DFT results

* Ga$_2$SeS [P$\bar{6}$m2], neutral antisite S on the Ga sublattice (next to 1 Ga and 3 Se), 32-atom simulation cell: rev-vdW-DF2 M$_{tot}$ per cell 1 μ_B, largest on-site spin moment 0.322 μ_B
* fluorite CaF$_2$, neutral F vacancy defect, 24-atom simulation cell: DFT (PBE) (remark: doubtful) M$_{tot}$ per cell 0.000 μ_B, largest on-site spin moment 0.000 μ_B
* TiPtSi [F$\bar{4}$3m], Co-for-Pt substitution, on 1 of 8 sublattice sites: DFT (PBE) (remark: doubtful: the moment doesn't fit the electron count, so bands are partly filled on this k-mesh) M$_{tot}$ per cell 0.610 μ_B, largest on-site spin moment 0.062 μ_B
* Ca$_2$In$_2$O$_5$ [Ima2], Hg-for-In substitution (4-fold site), on 1 of 8 sublattice sites: DFT (PBEsol) (remark: doubtful: the moment doesn't fit the electron count, so bands are partly filled on this k-mesh) M$_{tot}$ per cell 0.555 μ_B, largest on-site spin moment 0.062 μ_B
* marcasite-type RuSb$_2$, neutral antisite Ru on the Sb sublattice, 24-atom simulation cell: DFT (r2SCAN) M$_{tot}$ per cell 1 μ_B, largest on-site spin moment 0.912 μ_B
* WMoO$_4$ [P$\bar{6}$m2], neutral Mo self-interstitial, 24-atom simulation cell: r2SCAN+rVV10 (remark: doubtful: the moment doesn't fit the electron count, so bands are partly filled on this k-mesh) M$_{tot}$ per cell 1 μ_B, largest on-site spin moment 1.672 μ_B
* HfO$_2$ [Pbca], P-for-O substitution (4-fold site), on 1 of 32 sublattice sites: DFT (PBEsol) M$_{tot}$ per cell 1 μ_B, largest on-site spin moment 0.303 μ_B
* Sc$_2$GaAlN$_4$ [P3m1], neutral N vacancy defect (next to 1 Al and 3 Sc), 32-atom simulation cell: DFT (PBEsol) M$_{tot}$ per cell 0.997 μ_B, largest on-site spin moment 0.124 μ_B